DFT results

Crystal; Symmetry; Functional; vF (rms) [10⁵ m/s]; Plasma frequency along the a axis [eV]; ωp (E ∥ b) [eV]; c-axis plasma frequency [eV]
PbP; Fm-3m; r2SCAN; 13.62; 8.34; 8.34; 8.34